Relaxed structures from a DFT study of Hf at the Σ5 (210)[001] symmetric tilt grain boundary in fcc Rh

They can include metastable forms and reference structures, such as a clean host or a free molecule. Learned potentials proposed many of the starting structures, and made any amorphous part.

A periodic cell (HfRh149), relaxed in r2SCAN with the first 25 atoms held:
150
Lattice="9.5015 -4.2492 0 0 8.4984 0 0 0 26.248" pbc="T T T"
Rh 6.651 -1.635 1.146
Rh 0.95 2.614 1.146
Rh 4.751 2.614 1.146
Rh 8.551 2.614 1.146
Rh 2.85 6.863 1.146
Rh 8.551 -3.368 1.787
Rh 2.85 0.881 1.787
Rh 6.651 0.881 1.787
Rh 0.95 5.13 1.787
Rh 4.751 5.13 1.787
Rh 8.551 -3.421 24.378
Rh 2.85 0.828 24.378
Rh 6.651 0.828 24.378
Rh 0.95 5.077 24.378
Rh 4.751 5.077 24.378
Rh 6.651 -1.704 25.025
Rh 0.95 2.545 25.025
Rh 4.751 2.545 25.025
Rh 8.551 2.545 25.025
Rh 2.85 6.794 25.025
Rh 0.95 0.021 26.214
Rh 4.751 0.021 26.214
Rh 8.551 0.021 26.214
Rh 2.85 4.27 26.214
Rh 6.651 4.27 26.214
Rh 4.75 -0.818 2.688
Rh 8.551 -0.819 2.689
Rh 2.851 3.431 2.689
Rh 6.651 3.431 2.689
Rh 0.95 7.679 2.693
Rh 6.65 -2.541 3.573
Rh 0.95 1.708 3.575
Rh 4.751 1.708 3.572
Rh 8.55 1.708 3.573
Rh 2.851 5.957 3.572
Rh 2.85 0.025 4.371
Rh 6.65 0.023 4.372
Rh 0.95 4.271 4.37
Rh 4.751 4.272 4.371
Rh 8.55 4.274 4.371
Rh 4.749 -1.681 5.239
Rh 8.551 -1.682 5.242
Rh 2.85 2.568 5.242
Rh 6.651 2.568 5.238
Rh 0.95 6.817 5.239
Rh 0.95 0.874 6.12
Rh 4.751 0.872 6.115
Rh 8.549 0.872 6.115
Rh 2.853 5.122 6.115
Rh 6.651 5.121 6.115
Rh 2.85 -0.816 6.901
Rh 6.652 -0.819 6.901
Rh 0.95 3.434 6.908
Rh 4.749 3.431 6.901
Rh 8.551 3.433 6.902
Rh 8.554 -2.517 7.79
Rh 2.849 1.732 7.79
Rh 6.656 1.731 7.784
Rh 0.95 5.991 7.766
Rh 4.746 5.98 7.784
Rh 4.749 0.028 8.644
Rh 8.553 0.029 8.649
Rh 2.849 4.278 8.649
Rh 6.653 4.277 8.644
Rh 0.95 0.026 8.66
Rh 6.633 -1.666 9.432
Rh 4.769 2.583 9.431
Rh 8.552 2.592 9.449
Rh 2.849 6.842 9.448
Rh 0.95 2.602 9.464
Rh 8.547 -3.388 10.345
Rh 2.855 0.862 10.345
Rh 6.651 0.861 10.331
Rh 4.75 5.111 10.331
Rh 0.95 5.125 10.36
Rh 4.782 -0.814 11.232
Rh 8.549 -0.849 11.221
Rh 2.854 3.401 11.22
Rh 6.62 3.436 11.232
Rh 0.95 7.62 11.247
Rh 6.646 -2.55 11.896
Rh 0.95 1.669 11.888
Rh 4.756 1.699 11.895
Rh 8.515 1.711 11.888
Rh 2.887 5.96 11.887
Rh 2.86 -0.017 13.087
Rh 6.674 -0.005 13.087
Hf 0.951 4.239 13.082
Rh 4.729 4.244 13.088
Rh 8.543 4.235 13.088
Rh 6.646 -2.592 14.273
Rh 0.951 1.635 14.277
Rh 4.755 1.657 14.273
Rh 8.516 1.676 14.282
Rh 2.885 5.925 14.282
Rh 8.551 -0.881 14.941
Rh 4.783 -0.848 14.933
Rh 2.853 3.368 14.941
Rh 6.62 3.401 14.933
Rh 0.951 7.59 14.918
Rh 8.549 -3.424 15.819
Rh 2.853 0.825 15.82
Rh 6.652 0.823 15.834
Rh 0.95 5.09 15.809
Rh 4.75 5.073 15.834
Rh 6.634 -1.708 16.732
Rh 4.768 2.542 16.732
Rh 0.95 2.561 16.7
Rh 8.552 2.552 16.717
Rh 2.849 6.801 16.717
Rh 0.95 -0.016 17.505
Rh 4.75 -0.015 17.521
Rh 8.553 -0.014 17.515
Rh 2.849 4.235 17.515
Rh 6.653 4.235 17.52
Rh 8.553 -2.562 18.376
Rh 2.848 1.688 18.376
Rh 6.656 1.686 18.381
Rh 0.95 5.947 18.402
Rh 4.746 5.936 18.381
Rh 2.851 -0.864 19.264
Rh 6.652 -0.867 19.264
Rh 0.95 3.387 19.257
Rh 4.75 3.382 19.264
Rh 8.551 3.386 19.264
Rh 0.95 0.823 20.042
Rh 4.751 0.821 20.048
Rh 8.549 0.822 20.047
Rh 2.853 5.071 20.047
Rh 6.651 5.07 20.048
Rh 4.75 -1.731 20.929
Rh 8.552 -1.731 20.926
Rh 2.851 2.518 20.926
Rh 6.652 2.518 20.929
Rh 0.95 6.767 20.928
Rh 2.851 -0.029 21.796
Rh 6.65 -0.031 21.796
Rh 0.95 4.217 21.798
Rh 4.752 4.219 21.796
Rh 8.551 4.221 21.796
Rh 6.651 -2.596 22.59
Rh 0.951 1.653 22.588
Rh 4.752 1.653 22.59
Rh 8.551 1.652 22.59
Rh 2.852 5.902 22.59
Rh 4.751 -0.871 23.48
Rh 8.551 -0.871 23.478
Rh 2.851 3.378 23.478
Rh 6.652 3.378 23.479
Rh 0.95 7.627 23.474

A periodic cell (HfRh149), relaxed in r2SCAN with the first 25 atoms held:
150
Lattice="9.5015 -4.2492 0 0 8.4984 0 0 0 26.248" pbc="T T T"
Rh 6.651 -1.635 1.146
Rh 0.95 2.614 1.146
Rh 4.751 2.614 1.146
Rh 8.551 2.614 1.146
Rh 2.85 6.863 1.146
Rh 8.551 -3.368 1.787
Rh 2.85 0.881 1.787
Rh 6.651 0.881 1.787
Rh 0.95 5.13 1.787
Rh 4.751 5.13 1.787
Rh 8.551 -3.421 24.378
Rh 2.85 0.828 24.378
Rh 6.651 0.828 24.378
Rh 0.95 5.077 24.378
Rh 4.751 5.077 24.378
Rh 6.651 -1.704 25.025
Rh 0.95 2.545 25.025
Rh 4.751 2.545 25.025
Rh 8.551 2.545 25.025
Rh 2.85 6.794 25.025
Rh 0.95 0.021 26.214
Rh 4.751 0.021 26.214
Rh 8.551 0.021 26.214
Rh 2.85 4.27 26.214
Rh 6.651 4.27 26.214
Rh 4.751 -0.811 2.69
Rh 8.551 -0.811 2.691
Rh 2.851 3.439 2.69
Rh 6.652 3.438 2.692
Rh 0.95 7.687 2.691
Rh 6.651 -2.529 3.577
Rh 0.951 1.72 3.577
Rh 4.751 1.72 3.576
Rh 8.551 1.719 3.579
Rh 2.85 5.969 3.576
Rh 2.851 0.039 4.375
Rh 6.65 0.039 4.375
Rh 0.951 4.289 4.375
Rh 4.75 4.288 4.375
Rh 8.551 4.289 4.376
Rh 4.751 -1.661 5.244
Rh 8.551 -1.66 5.244
Rh 2.85 2.588 5.244
Rh 6.65 2.588 5.244
Rh 0.95 6.838 5.244
Rh 0.951 0.897 6.124
Rh 4.751 0.897 6.123
Rh 8.552 0.898 6.123
Rh 2.851 5.147 6.123
Rh 6.652 5.146 6.123
Rh 2.851 -0.789 6.906
Rh 6.653 -0.788 6.91
Rh 0.949 3.461 6.91
Rh 4.75 3.46 6.906
Rh 8.552 3.46 6.909
Rh 8.552 -2.482 7.791
Rh 2.85 1.765 7.791
Rh 6.653 1.766 7.792
Rh 0.95 6.015 7.792
Rh 4.753 6.014 7.791
Rh 0.949 0.066 8.661
Rh 4.753 0.065 8.656
Rh 8.552 0.07 8.664
Rh 2.85 4.315 8.656
Rh 6.654 4.315 8.661
Rh 4.754 2.633 9.449
Rh 2.849 6.882 9.449
Rh 6.658 -1.612 9.456
Rh 0.945 2.637 9.456
Rh 8.552 2.634 9.459
Rh 8.552 -3.333 10.346
Rh 2.841 0.907 10.342
Rh 4.761 5.157 10.342
Rh 6.646 0.911 10.352
Rh 0.955 5.16 10.353
Rh 4.756 -0.793 11.225
Rh 2.848 3.457 11.224
Rh 8.552 -0.782 11.299
Rh 6.653 3.46 11.25
Rh 0.95 7.708 11.251
Rh 6.66 -2.497 11.902
Rh 8.552 1.748 11.903
Rh 0.944 1.752 11.902
Rh 4.724 1.759 11.892
Rh 2.879 6.009 11.893
Rh 2.892 -0.038 13.064
Rh 6.553 0.034 13.063
Rh 4.713 4.208 13.066
Rh 1.052 4.285 13.063
Rh 8.553 4.34 13.078
Rh 6.556 -2.679 14.271
Rh 1.046 1.57 14.271
Rh 4.732 1.629 14.281
Rh 8.552 1.731 14.258
Rh 2.871 5.878 14.281
Hf 8.553 -0.919 14.604
Rh 4.755 -0.885 14.93
Rh 2.848 3.365 14.931
Rh 6.626 3.353 14.924
Rh 0.979 7.601 14.925
Rh 8.552 -3.456 15.808
Rh 6.671 0.799 15.799
Rh 0.932 5.049 15.8
Rh 2.875 0.807 15.862
Rh 4.728 5.056 15.863
Rh 6.663 -1.726 16.692
Rh 0.939 2.524 16.693
Rh 4.74 2.542 16.72
Rh 8.552 2.492 16.715
Rh 2.864 6.792 16.72
Rh 0.947 -0.039 17.504
Rh 4.77 -0.041 17.516
Rh 8.553 -0.048 17.485
Rh 2.833 4.208 17.516
Rh 6.656 4.21 17.504
Rh 8.552 -2.578 18.36
Rh 2.862 1.663 18.396
Rh 6.654 1.661 18.372
Rh 0.948 5.91 18.372
Rh 4.739 5.912 18.396
Rh 6.659 -0.887 19.246
Rh 0.944 3.363 19.245
Rh 2.849 -0.883 19.262
Rh 4.753 3.367 19.262
Rh 8.552 3.364 19.259
Rh 0.948 0.807 20.039
Rh 4.756 0.803 20.038
Rh 2.846 5.053 20.039
Rh 6.655 5.056 20.039
Rh 8.552 0.81 20.061
Rh 4.753 -1.744 20.927
Rh 8.552 -1.741 20.92
Rh 2.849 2.506 20.927
Rh 6.65 2.507 20.925
Rh 0.953 6.756 20.925
Rh 2.852 -0.039 21.794
Rh 6.649 -0.04 21.792
Rh 0.953 4.21 21.792
Rh 4.75 4.211 21.794
Rh 8.552 4.212 21.792
Rh 6.651 -2.602 22.586
Rh 0.951 1.647 22.587
Rh 4.752 1.646 22.588
Rh 8.552 1.644 22.585
Rh 2.85 5.895 22.588
Rh 4.75 -0.874 23.478
Rh 8.552 -0.877 23.477
Rh 2.852 3.374 23.478
Rh 6.651 3.375 23.476
Rh 0.951 7.624 23.477

A periodic cell (HfRh149), relaxed in r2SCAN with the first 25 atoms held:
150
Lattice="9.5015 -4.2492 0 0 8.4984 0 0 0 26.248" pbc="T T T"
Rh 6.651 -1.635 1.146
Rh 0.95 2.614 1.146
Rh 4.751 2.614 1.146
Rh 8.551 2.614 1.146
Rh 2.85 6.863 1.146
Rh 8.551 -3.368 1.787
Rh 2.85 0.881 1.787
Rh 6.651 0.881 1.787
Rh 0.95 5.13 1.787
Rh 4.751 5.13 1.787
Rh 8.551 -3.421 24.378
Rh 2.85 0.828 24.378
Rh 6.651 0.828 24.378
Rh 0.95 5.077 24.378
Rh 4.751 5.077 24.378
Rh 6.651 -1.704 25.025
Rh 0.95 2.545 25.025
Rh 4.751 2.545 25.025
Rh 8.551 2.545 25.025
Rh 2.85 6.794 25.025
Rh 0.95 0.021 26.214
Rh 4.751 0.021 26.214
Rh 8.551 0.021 26.214
Rh 2.85 4.27 26.214
Rh 6.651 4.27 26.214
Rh 4.75 -0.823 2.689
Rh 8.552 -0.826 2.69
Rh 2.852 3.426 2.689
Rh 6.651 3.426 2.691
Rh 0.95 7.675 2.691
Rh 6.65 -2.549 3.575
Rh 0.95 1.701 3.575
Rh 4.751 1.699 3.574
Rh 8.551 1.698 3.576
Rh 2.85 5.948 3.574
Rh 2.851 0.013 4.373
Rh 6.647 0.012 4.375
Rh 0.952 4.261 4.375
Rh 4.749 4.262 4.373
Rh 8.551 4.263 4.375
Rh 4.751 -1.697 5.24
Rh 8.551 -1.694 5.247
Rh 2.848 2.552 5.24
Rh 6.648 2.554 5.241
Rh 0.951 6.803 5.241
Rh 0.947 0.854 6.123
Rh 4.755 0.85 6.124
Rh 8.551 0.858 6.1
Rh 2.845 5.1 6.124
Rh 6.654 5.103 6.123
Rh 2.848 -0.839 6.904
Rh 6.658 -0.843 6.918
Rh 0.942 3.406 6.918
Rh 4.752 3.41 6.904
Rh 8.551 3.408 6.906
Rh 8.552 -2.538 7.805
Rh 2.862 1.703 7.77
Rh 6.655 1.7 7.793
Rh 0.947 5.95 7.793
Rh 4.739 5.952 7.77
Rh 4.768 -0.004 8.648
Rh 2.833 4.245 8.648
Rh 0.945 -0.002 8.661
Rh 8.551 -0.01 8.68
Rh 6.656 4.247 8.661
Rh 8.551 2.526 9.449
Rh 4.74 2.578 9.444
Rh 2.861 6.827 9.444
Rh 6.662 -1.689 9.471
Rh 0.938 2.559 9.47
Rh 2.873 0.839 10.301
Rh 4.728 5.088 10.301
Rh 8.55 -3.424 10.357
Rh 6.668 0.831 10.367
Rh 0.932 5.08 10.367
Rh 4.749 -0.859 11.232
Rh 2.851 3.39 11.231
Rh 6.624 3.382 11.241
Rh 0.976 7.631 11.241
Hf 8.552 -0.89 11.544
Rh 6.551 -2.642 11.899
Rh 1.048 1.606 11.898
Rh 4.731 1.658 11.888
Rh 8.552 1.77 11.912
Rh 2.869 5.907 11.888
Rh 2.886 -0.054 13.11
Rh 6.543 0.008 13.105
Rh 4.716 4.195 13.111
Rh 1.059 4.256 13.104
Rh 8.553 4.333 13.093
Rh 6.654 -2.555 14.272
Rh 0.946 1.695 14.272
Rh 4.72 1.708 14.278
Rh 8.55 1.684 14.264
Rh 2.879 5.957 14.278
Rh 4.754 -0.84 14.942
Rh 8.552 -0.834 14.868
Rh 2.847 3.409 14.942
Rh 6.654 3.409 14.912
Rh 0.948 7.658 14.912
Rh 8.551 -3.385 15.82
Rh 2.84 0.855 15.827
Rh 6.644 0.859 15.813
Rh 0.955 5.108 15.812
Rh 4.76 5.104 15.826
Rh 6.656 -1.667 16.71
Rh 0.943 2.583 16.71
Rh 4.753 2.579 16.717
Rh 8.551 2.579 16.704
Rh 2.847 6.828 16.717
Rh 0.947 0.01 17.505
Rh 4.752 0.01 17.511
Rh 8.551 0.015 17.501
Rh 2.849 4.26 17.511
Rh 6.654 4.26 17.505
Rh 8.551 -2.538 18.375
Rh 2.848 1.71 18.376
Rh 6.652 1.71 18.375
Rh 0.948 5.959 18.375
Rh 4.752 5.959 18.376
Rh 2.851 -0.846 19.26
Rh 6.652 -0.846 19.256
Rh 0.948 3.404 19.256
Rh 4.75 3.403 19.26
Rh 8.551 3.402 19.255
Rh 0.95 0.838 20.04
Rh 4.751 0.839 20.041
Rh 8.551 0.839 20.04
Rh 2.85 5.088 20.041
Rh 6.651 5.087 20.04
Rh 4.751 -1.718 20.924
Rh 8.551 -1.717 20.924
Rh 2.85 2.531 20.924
Rh 6.651 2.531 20.923
Rh 0.951 6.78 20.924
Rh 2.85 -0.02 21.793
Rh 6.65 -0.02 21.793
Rh 0.951 4.229 21.792
Rh 4.75 4.229 21.793
Rh 8.551 4.23 21.792
Rh 6.651 -2.589 22.586
Rh 0.951 1.661 22.586
Rh 4.751 1.661 22.587
Rh 8.552 1.66 22.584
Rh 2.851 5.91 22.587
Rh 4.751 -0.866 23.477
Rh 8.552 -0.866 23.477
Rh 2.851 3.384 23.477
Rh 6.651 3.383 23.476
Rh 0.95 7.632 23.476

A periodic cell (HfRh149), relaxed in r2SCAN with the first 25 atoms held:
150
Lattice="9.5015 -4.2492 0 0 8.4984 0 0 0 26.248" pbc="T T T"
Rh 6.651 -1.635 1.146
Rh 0.95 2.614 1.146
Rh 4.751 2.614 1.146
Rh 8.551 2.614 1.146
Rh 2.85 6.863 1.146
Rh 8.551 -3.368 1.787
Rh 2.85 0.881 1.787
Rh 6.651 0.881 1.787
Rh 0.95 5.13 1.787
Rh 4.751 5.13 1.787
Rh 8.551 -3.421 24.378
Rh 2.85 0.828 24.378
Rh 6.651 0.828 24.378
Rh 0.95 5.077 24.378
Rh 4.751 5.077 24.378
Rh 6.651 -1.704 25.025
Rh 0.95 2.545 25.025
Rh 4.751 2.545 25.025
Rh 8.551 2.545 25.025
Rh 2.85 6.794 25.025
Rh 0.95 0.021 26.214
Rh 4.751 0.021 26.214
Rh 8.551 0.021 26.214
Rh 2.85 4.27 26.214
Rh 6.651 4.27 26.214
Rh 4.75 -0.814 2.691
Rh 8.553 -0.814 2.689
Rh 2.851 3.434 2.692
Rh 6.65 3.435 2.689
Rh 0.951 7.684 2.692
Rh 6.65 -2.536 3.573
Rh 0.945 1.713 3.574
Rh 4.756 1.713 3.574
Rh 8.552 1.714 3.573
Rh 2.85 5.964 3.578
Rh 2.85 0.035 4.378
Rh 6.651 0.029 4.37
Rh 0.949 4.281 4.376
Rh 4.752 4.282 4.376
Rh 8.55 4.279 4.37
Rh 4.749 -1.672 5.248
Rh 8.553 -1.673 5.245
Rh 2.85 2.586 5.218
Rh 6.649 2.577 5.245
Rh 0.951 6.827 5.248
Rh 0.952 0.883 6.121
Rh 4.75 0.883 6.121
Rh 8.553 0.885 6.116
Rh 2.85 5.13 6.13
Rh 6.651 5.134 6.116
Rh 2.851 -0.796 6.918
Rh 6.666 -0.814 6.893
Rh 0.95 3.441 6.91
Rh 4.751 3.441 6.91
Rh 8.536 3.436 6.894
Rh 8.557 -2.499 7.789
Rh 2.852 1.749 7.793
Rh 6.647 1.751 7.789
Rh 0.954 5.992 7.799
Rh 4.75 5.992 7.798
Rh 0.944 0.038 8.649
Rh 4.758 0.037 8.648
Rh 8.533 0.07 8.648
Rh 6.67 4.319 8.648
Rh 2.85 4.257 8.669
Rh 6.653 -1.636 9.459
Rh 0.949 2.622 9.463
Rh 4.753 2.622 9.463
Rh 8.551 2.613 9.459
Rh 2.851 6.844 9.454
Rh 8.575 -3.36 10.329
Rh 6.627 0.888 10.328
Rh 0.951 5.145 10.361
Rh 4.75 5.145 10.36
Hf 2.852 0.874 10.464
Rh 8.53 -0.803 11.226
Rh 6.673 3.446 11.225
Rh 4.798 -0.809 11.289
Rh 2.85 3.483 11.294
Rh 0.904 7.689 11.288
Rh 6.697 -2.564 11.904
Rh 8.506 1.685 11.904
Rh 0.861 1.766 11.947
Rh 4.843 1.768 11.947
Rh 2.852 6.05 11.92
Rh 6.672 -0.015 13.104
Rh 8.533 4.234 13.104
Rh 0.937 4.26 13.101
Rh 4.766 4.261 13.1
Rh 2.851 -0.04 13.176
Rh 6.652 -2.603 14.281
Rh 0.961 1.62 14.304
Rh 4.738 1.619 14.304
Rh 8.549 1.646 14.281
Rh 2.849 5.863 14.284
Rh 4.761 -0.89 14.921
Rh 8.561 -0.885 14.922
Rh 2.851 3.359 14.916
Rh 6.643 3.365 14.922
Rh 0.941 7.609 14.921
Rh 8.547 -3.436 15.83
Rh 2.85 0.806 15.836
Rh 6.655 0.814 15.83
Rh 0.946 5.062 15.822
Rh 4.755 5.063 15.822
Rh 6.655 -1.714 16.715
Rh 0.951 2.539 16.718
Rh 4.749 2.539 16.717
Rh 8.547 2.535 16.715
Rh 2.85 6.784 16.71
Rh 0.948 -0.031 17.513
Rh 4.754 -0.031 17.513
Rh 8.553 -0.031 17.512
Rh 2.851 4.222 17.51
Rh 6.65 4.219 17.512
Rh 8.552 -2.575 18.382
Rh 2.85 1.676 18.385
Rh 6.65 1.675 18.382
Rh 0.95 5.924 18.379
Rh 4.751 5.924 18.378
Rh 2.85 -0.879 19.256
Rh 6.652 -0.878 19.261
Rh 0.951 3.371 19.259
Rh 4.749 3.372 19.259
Rh 8.55 3.371 19.261
Rh 0.95 0.81 20.044
Rh 4.751 0.81 20.044
Rh 8.552 0.811 20.044
Rh 2.851 5.06 20.043
Rh 6.65 5.06 20.044
Rh 4.751 -1.739 20.925
Rh 8.552 -1.739 20.927
Rh 2.851 2.51 20.929
Rh 6.65 2.51 20.927
Rh 0.95 6.759 20.925
Rh 2.85 -0.037 21.794
Rh 6.651 -0.036 21.794
Rh 0.95 4.213 21.794
Rh 4.751 4.214 21.794
Rh 8.551 4.213 21.794
Rh 6.652 -2.601 22.588
Rh 0.95 1.647 22.588
Rh 4.751 1.647 22.588
Rh 8.552 1.648 22.588
Rh 2.851 5.897 22.587
Rh 4.751 -0.874 23.477
Rh 8.552 -0.873 23.477
Rh 2.851 3.376 23.478
Rh 6.651 3.376 23.477
Rh 0.95 7.624 23.477

A periodic cell (HfRh149), relaxed in r2SCAN with the first 25 atoms held:
150
Lattice="9.5015 -4.2492 0 0 8.4984 0 0 0 26.248" pbc="T T T"
Rh 6.651 -1.635 1.146
Rh 0.95 2.614 1.146
Rh 4.751 2.614 1.146
Rh 8.551 2.614 1.146
Rh 2.85 6.863 1.146
Rh 8.551 -3.368 1.787
Rh 2.85 0.881 1.787
Rh 6.651 0.881 1.787
Rh 0.95 5.13 1.787
Rh 4.751 5.13 1.787
Rh 8.551 -3.421 24.378
Rh 2.85 0.828 24.378
Rh 6.651 0.828 24.378
Rh 0.95 5.077 24.378
Rh 4.751 5.077 24.378
Rh 6.651 -1.704 25.025
Rh 0.95 2.545 25.025
Rh 4.751 2.545 25.025
Rh 8.551 2.545 25.025
Rh 2.85 6.794 25.025
Rh 0.95 0.021 26.214
Rh 4.751 0.021 26.214
Rh 8.551 0.021 26.214
Rh 2.85 4.27 26.214
Rh 6.651 4.27 26.214
Rh 4.751 -0.821 2.69
Rh 8.552 -0.82 2.69
Rh 2.851 3.429 2.689
Rh 6.651 3.429 2.69
Rh 0.951 7.678 2.69
Rh 6.651 -2.544 3.574
Rh 0.95 1.704 3.574
Rh 4.751 1.704 3.574
Rh 8.551 1.705 3.574
Rh 2.85 5.953 3.575
Rh 2.85 0.019 4.373
Rh 6.651 0.019 4.373
Rh 0.95 4.269 4.372
Rh 4.751 4.269 4.372
Rh 8.55 4.268 4.373
Rh 4.75 -1.687 5.242
Rh 8.552 -1.687 5.24
Rh 2.85 2.563 5.238
Rh 6.65 2.562 5.24
Rh 0.95 6.811 5.242
Rh 0.95 0.864 6.118
Rh 4.751 0.864 6.118
Rh 8.553 0.865 6.118
Rh 2.851 5.114 6.119
Rh 6.65 5.114 6.119
Rh 2.85 -0.827 6.908
Rh 6.652 -0.826 6.904
Rh 0.951 3.423 6.904
Rh 4.749 3.423 6.905
Rh 8.55 3.423 6.903
Rh 8.553 -2.526 7.783
Rh 2.851 1.724 7.78
Rh 6.651 1.723 7.783
Rh 0.95 5.973 7.787
Rh 4.752 5.973 7.787
Rh 0.947 0.017 8.651
Rh 4.754 0.017 8.651
Rh 8.552 0.017 8.652
Rh 2.851 4.27 8.654
Rh 6.651 4.266 8.653
Rh 6.656 -1.668 9.449
Rh 0.951 2.585 9.444
Rh 4.75 2.586 9.445
Rh 8.547 2.581 9.449
Rh 2.85 6.831 9.452
Rh 8.547 -3.393 10.336
Rh 2.85 0.849 10.328
Rh 6.655 0.856 10.336
Rh 0.945 5.105 10.341
Rh 4.755 5.105 10.342
Rh 4.762 -0.85 11.243
Rh 8.559 -0.846 11.241
Rh 2.851 3.398 11.244
Rh 6.643 3.404 11.241
Rh 0.94 7.649 11.243
Rh 6.652 -2.558 11.89
Rh 0.965 1.667 11.862
Rh 4.736 1.667 11.862
Rh 8.551 1.692 11.889
Rh 2.85 5.907 11.881
Rh 2.851 -0.034 12.996
Rh 6.673 -0.016 13.071
Rh 8.533 4.232 13.071
Rh 0.94 4.254 13.072
Rh 4.763 4.253 13.073
Rh 0.866 1.72 14.224
Rh 4.835 1.722 14.223
Rh 2.85 6.008 14.249
Rh 6.692 -2.612 14.265
Rh 8.51 1.638 14.264
Rh 4.799 -0.848 14.874
Rh 8.531 -0.845 14.936
Rh 2.85 3.442 14.87
Rh 6.673 3.404 14.937
Rh 0.904 7.651 14.876
Hf 2.852 0.827 15.711
Rh 8.575 -3.404 15.834
Rh 6.627 0.845 15.834
Rh 0.953 5.101 15.804
Rh 4.748 5.101 15.805
Rh 6.653 -1.684 16.704
Rh 0.947 2.576 16.702
Rh 4.754 2.576 16.703
Rh 8.551 2.565 16.704
Rh 2.85 6.797 16.712
Rh 0.942 -0.01 17.517
Rh 4.76 -0.011 17.517
Rh 8.533 0.022 17.516
Rh 2.851 4.208 17.497
Rh 6.671 4.271 17.516
Rh 8.556 -2.548 18.377
Rh 2.851 1.7 18.375
Rh 6.647 1.701 18.377
Rh 0.953 5.942 18.368
Rh 4.749 5.943 18.368
Rh 2.851 -0.849 19.248
Rh 6.666 -0.865 19.271
Rh 0.949 3.389 19.255
Rh 4.752 3.389 19.255
Rh 8.536 3.384 19.271
Rh 0.951 0.829 20.042
Rh 4.751 0.829 20.042
Rh 8.552 0.831 20.046
Rh 2.851 5.076 20.033
Rh 6.651 5.08 20.047
Rh 4.75 -1.724 20.919
Rh 8.554 -1.725 20.922
Rh 2.851 2.533 20.949
Rh 6.649 2.524 20.922
Rh 0.952 6.774 20.919
Rh 2.85 -0.021 21.789
Rh 6.651 -0.026 21.798
Rh 0.949 4.226 21.791
Rh 4.752 4.226 21.792
Rh 8.551 4.223 21.797
Rh 6.65 -2.592 22.589
Rh 0.946 1.656 22.589
Rh 4.756 1.656 22.589
Rh 8.553 1.657 22.589
Rh 2.851 5.907 22.585
Rh 4.751 -0.867 23.476
Rh 8.553 -0.867 23.478
Rh 2.851 3.38 23.475
Rh 6.65 3.382 23.478
Rh 0.951 7.63 23.476
